Task: estimate the DFT-PBEsol result for Mn2RuGe [F-43m] (remark: doubtful: the average over energy may be far from the value at the Fermi level itself, and can even change the other way).
Answer: spin polarisation near the Fermi level 75.07 %

Task: estimate the PBEsol+U result for SrTiO3 [P4mm].
Answer: calculated widest gap near the Fermi level 2.171 eV and calculated gap between filled and empty levels 2.171 eV
In the lab, SrTiO3 (cubic perovskite) shows a band gap of 3.3 eV (stated as direct at zone centre).

Task: estimate the DFT-PBEsol result for Ga3AlP2As2 [Cm].
Answer: energy of formation -0.4 eV per atom

Task: estimate the DFT (LDA) result for Fe-site In in FeTe [Cmme] (doped at 1 in 16, biaxially strained by -2.4% in the (001) plane).
Answer: density of states within about 0.4 eV of the Fermi level 0.913 states/eV per atom, spin polarisation near the Fermi level -0.41 %, net spin moment of the cell 1.362 μB and largest spin moment on one atom 1.867 μB

Task: estimate the DFT-r2SCAN result for ordered Cs0.5K0.5F [P4/mmm].
Answer: volume 24 Å³ per atom

Q: What does MACE-MPA-0 (machine-learned potential) give for a neutral missing Ta atom in TaNb2N3 [P-6m2] (24-atom cell, chemical potentials of the pure elements)?
A: The defect formation energy is 2.4 eV.

Task: estimate the DFT-PBE result for ordered W0.5Mo0.5Al5 [P312].
Answer: lattice constant a 4.912 Å and lattice constant c 8.882 Å

Task: estimate the DFT-r2SCAN result for the (010) facet of ordered TaAs0.5P0.5 [Imm2] (d_slab = 6.8 Å) (remark: doubtful: it includes the strain energy of another functional's geometry).
Answer: surface energy 2.6 J/m²

Task: estimate the DFT-r2SCAN result for the (100) facet of TaW2Si6 [C2/m] (d_slab = 7.9 Å).
Answer: mean distance to the nearest neighbour 2.544 Å, distance between the film's outermost nuclei 6.377 Å and shortest distance between two atoms 2.504 Å

Q: What does DFT-PBEsol give for NbSiC2 [P3m1]?
A: The density of states within about 0.4 eV of the Fermi level is 0.354 states/eV per atom.

Q: What does DFT-PBE give for MoW2C3 [R32]?
A: The calculated band gap is 0.0 eV.

Q: What does DFT-r2SCAN give for the (100) surface of ScAlO3 [C2/m] (10.6 Å film)?
A: The ionization potential is 7.7 eV.

Q: What does SevenNet-l3i5 (machine-learned potential) give for Pt-site Ir in PtCu3 [Pm-3m] (site fraction 1/8)?
A: The substitution energy is 1.4 eV.

Q: What does DFT-PBE give for Ti-site Co in TiTaO4 [I4_1md] (site fraction 1/6)?
A: The lattice constant a is 6.739 Å, the lattice constant c is 6.040 Å, the mean distance from the doped site to its 6 nearest neighbours is 2.117 Å and the change in volume per atom is -0.427 %.

Q: What does DFT-PBE give for a neutral S interstitial in ZrSiS [P4/nmm] (referenced to the elemental phases, 24 atoms per supercell, biaxial ε∥ = -2.4% in (001)) (remark: doubtful: it includes the strain energy of another functional's geometry)?
A: The defect formation energy is 6.0 eV.

Task: estimate the GFN1-xTB (tight binding) result for Si-site Sb (site 11 of 13) in Si13C3 [Pm] (7.69% Sb-doped).
Answer: density of states within about 0.4 eV of the Fermi level 0.245 states/eV per atom

Task: estimate the DFT-r2SCAN result for Sr2CdSi2O7 [P-421m].
Answer: mean electron mass 0.46 electron masses

Q: What does vdW-DF2 give for a neutral missing Si atom (site 1 of 2) in ordered Ba0.5Sr0.5Si2 [I-4m2] (30-atom cell, chemical potentials of the pure elements) (remark: doubtful: it includes the strain energy of another functional's geometry)?
A: The defect formation energy is -0.1 eV.

Task: estimate the DFT-PBEsol result for a 2D sheet of Zr3Se2S4 (remark: doubtful: the cell and its end members may not have kept one structure).
Answer: energy of mixing from ZrSe2 and ZrS2 as such sheets -0.178 meV/atom

Task: estimate the DFT-PBEsol result for a neutral missing P atom (site 1 of 2) in Ga2NP [P3m1] (cell size N_atoms = 32) (remark: doubtful).
Answer: net spin moment of the cell 0.076 μB and largest spin moment on one atom 0.006 μB

Task: estimate the DFT-r2SCAN result for the (010) facet of Al6AsP2Sb3 [Cm] (d_slab = 18.6 Å).
Answer: calculated smallest direct gap 1.197 eV

Task: estimate the MACE-MPA-0 (machine-learned potential) result for a neutral S vacancy (next to 3 Cr) in MoCrS4 [P-6m2] (24-atom cell, from the pure elements) (remark: doubtful: it includes the strain energy of another functional's geometry).
Answer: defect formation energy 0.9 eV

Task: estimate the DFT-PBEsol result for the (11-20) facet of ordered Mg0.25Zn0.75O [P3m1] (d_slab = 8.1 Å).
Answer: surface energy 1.1 J/m²

Q: What does DFT (LDA) give for FeAg3 [Pm-3m] (remark: not the ground state)?
A: The density of states within about 0.4 eV of the Fermi level is 1.290 states/eV per atom, the spin polarisation near the Fermi level is -79.39 % and the largest spin moment on one atom is 3.037 μB.

Q: What does MACE-MPA-0 (machine-learned potential) give for ordered CuIn0.5Al0.5O2 [P-3m1]?
A: The bulk modulus is 130 GPa.

Q: What does vdW-DF-cx give for a 2D sheet of ScHO2 [Cmc2_1] (number of layers: 1)?
A: The ionization potential is 5.6 eV.

Task: estimate the DFT-PBEsol result for a neutral missing Sn atom in Hf2CSn MAX phase (32-atom cell, chemical potentials of the pure elements) (remark: doubtful).
Answer: defect formation energy 2.6 eV

Q: What does DFT (LDA) give for a 2D sheet of GeP [C2/m] (layer count 3)?
A: The ionization potential is 4.8 eV.

Task: estimate the HSE06@PBE result for the (010) facet of ordered Al0.4In0.2Ga0.4P0.6As0.4 [Cm] (d_slab = 8.0 Å).
Answer: electron affinity 3.8 eV

Task: estimate the DFT-PBE result for the (11-20) facet of CoNiSi4 [R-3m] (d_slab = 7.5 Å).
Answer: work function 5.1 eV

Q: What does DFT-PBE give for a neutral missing S atom in ordered Hf0.5Zr0.5S0.5Se1.5 [P3m1] (referenced to the elemental phases, 24 atoms per supercell, biaxial ε∥ = +0.75% in (0001)) (remark: doubtful: it includes the strain energy of another functional's geometry)?
A: The defect formation energy is 3.7 eV.

Task: estimate the DFT-PBE result for Sb substituting for W in 2H-WSe2 [P63/mmc] (1 in 8) (remark: doubtful: it includes the strain energy of another functional's geometry).
Answer: substitution energy 4.5 eV